First-principles data

Compound	Space group	Method	Result	experiment
GaYLa₂	Cmcm, no. 63	r²SCAN	E_form -0.32 eV/atom	-
Al₃Au₄CaSr₂	P4̄m2, no. 115	r²SCAN	N(EF) with SOC 0.52 per eV per atom	-
Tl₂Pd₃Se₂	R3̄m, no. 166	r²SCAN	mean energy of the filled selenium 4p states measured from the Fermi level -3.36 eV	-
PdFr₂C₂	P3̄m1, no. 164	r2SCAN+SOC	VB spin splitting 0.00 meV; valence-band linear Rashba/Dresselhaus spin-splitting coefficient 0.00 eV Å; energy separation of the spin-split conduction bands 0.00 meV; spin-splitting parameter α of the conduction band 0.00 eV Å	-
Dy2B4C	Immm	r²SCAN	mean Bader atomic volume of dysprosium 14.5 Å^3; mean Bader atomic volume of boron 9.7 Å^3; mean Bader atomic volume of carbon 13.1 Å^3	-
Ni3AlO6	P-3m1	r2SCAN+U	mean Bader atomic volume of nickel 7.4 Å^3; mean Bader atomic volume of aluminum 3.8 Å^3; mean Bader atomic volume of oxygen 12.2 Å^3	-
VBiS₂	P1̄, no. 2	r²SCAN	largest sphere-integrated spin magnetic moment 1.62 Bohr magnetons	-
Ti₃Bi₄O₁₂	C2/m, no. 12	HSE06	calculated energy band gap 3.28 eV	Ti3Bi4O12 (phase not stated): band gap 3.1 eV
Rb₃BrCl₂	Immm, no. 71	r2SCAN+SOC	SOC-induced split-off energy of the valence band 0.37 eV; VB spin splitting 0.00 meV; valence-band linear Rashba/Dresselhaus spin-splitting coefficient 0.00 eV Å; energy separation of the spin-split conduction bands 0.00 meV; spin-splitting parameter α of the conduction band 0.00 eV Å	-
YSe₂	Immm, no. 71	r2SCAN+rVV10	electron effective mass mn* (density of states) 2.0 m_0; effective density of states at the conduction band edge at 300 K 7.4e+19 cm^-3; energy difference between the first and second conduction bands 1.01 eV; hole effective mass mh* 0.44 m_0; valence-band density-of-states effective mass 0.62 m_0; effective DOS Nv (T = 300 K) 1.2e+19 cm^-3	-
CoLa₂Si₃	Fmmm, no. 69	r²SCAN	bare plasma frequency ωpl 1.57 eV; rms electron group velocity at EF 2.11 ×10⁵ m/s; ρ0 × λ 45.8 ×10⁻¹⁶ Ω m²; minimum plasma frequency 1.20 eV; Drude plasma energy (maximum over directions) 1.85 eV; best-axis ρλ 36.5 ×10⁻¹⁶ Ω m²	-
La₂Si₃O₉	P6₃/m, no. 176	r2SCAN shifted to the HSE06 gap	RI (long-wavelength limit) 1.69; optical dielectric constant 2.84; RI at 589 nm 1.70; double refraction at long wavelengths 0.001; birefringence at 589 nm 0.001; Vd 60	-
Re₂AgO₈	P1̄, no. 2	r2SCAN+rVV10	convex hull distance ΔE_hull 59 meV per atom; cohesive energy 5.21 eV/atom; calculated density 5.60 g/cm3; DFT+SOC formation energy -1.383 eV/atom	-
La3Au4Zn4	Immm	r²SCAN	5d-projected electron count per La site in the occupied bands 2.5; mean energy of the filled lanthanum 5d states measured from the Fermi level -2.54 eV; 4f-projected electron count per La site in the occupied bands 0.2; mean energy of the filled lanthanum 4f states measured from the Fermi level -2.00 eV; 5d-projected electron count per Au site in the occupied bands 9.6; mean energy of the filled gold 5d states measured from the Fermi level -5.09 eV	-
CuPdV	P4/nmm, no. 129	r2SCAN+SOC	orbital moment of V for c-axis magnetisation -0.001 Bohr magnetons; V orbital moment for magnetization along the a axis -0.003 Bohr magnetons	-
NaRbTe₅	Cm, no. 8	r2SCAN+rVV10 shifted to the HSE06 gap	refractive index at 589 nm in a direction 38° from the a axis 2.69; n (E ∥ b, λ = 589 nm) 4.60; principal refractive index at 589 nm (axis inclined 13° to c) 5.21	-